Simulation summary

compound & system & method & remark & result \\
\hline
gaseous Te(SiH3)2 & name: bis(silyl)tellurium & B2GP-PLYP-D3(BJ)//ωB97X-D3(BJ) & not checked against measurements & vertical ionization energy 8.47 eV; adiabatic ionization energy 8.15 eV; adiabatic electron affinity E$_{ea}$ 0.19 eV; vertical detachment energy (VDE) of the anion 1.67 eV \\
gaseous OsH2 & name: osmium dihydride & CCSD(T)//ωB97X-D3(BJ) & not checked against measurements & vertical ionization energy 8.29 eV; adiabatic ionization energy 8.30 eV; adiabatic electron affinity E$_{ea}$ 1.43 eV; vertical detachment energy (VDE) of the anion 2.11 eV \\
gaseous PH2I & name: iodophosphine & PBE0-D3(BJ)//ωB97X-D3(BJ) & - & vertical ionization energy 9.24 eV \\
gaseous CCl & name: chloromethylidyne radical & PBE0-D3(BJ)//ωB97X-D3(BJ) & not checked against measurements & vertical ionization energy 9.29 eV; E(neutral) − E(anion) with both at the neutral equilibrium geometry 0.99 eV; vertical detachment energy (VDE) of the anion 1.67 eV \\
gaseous MoH & name: molybdenum monohydride & CCSD(T)//ωB97X-D3(BJ) & not checked against measurements & vertical ionization energy 7.65 eV; adiabatic ionization energy 7.65 eV \\
gaseous Ni(EtCp) & name: (ethylcyclopentadienyl)nickel & r2SCAN-D4//ωB97X-D3(BJ) & - & vertical ionization energy 6.32 eV \\
gaseous Ni(dmap)2 & name: bis(1-dimethylamino-2-propoxo)nickel & PBE0-D3(BJ)//ωB97X-D3(BJ) & not checked against measurements & vertical ionization energy 6.30 eV; adiabatic ionization energy 6.07 eV; adiabatic electron affinity E$_{ea}$ 0.17 eV; vertical detachment energy (VDE) of the anion 0.49 eV \\
gaseous MoCl2(CO)3 & name: tricarbonyldichloromolybdenum & PBE0-D3(BJ)//ωB97X-D3(BJ) & not checked against measurements; a ground state's spin is unsure & vertical ionization energy 8.81 eV; adiabatic ionization energy 8.35 eV; E(neutral) − E(anion) with both at the neutral equilibrium geometry 2.44 eV; adiabatic electron affinity E$_{ea}$ 3.27 eV \\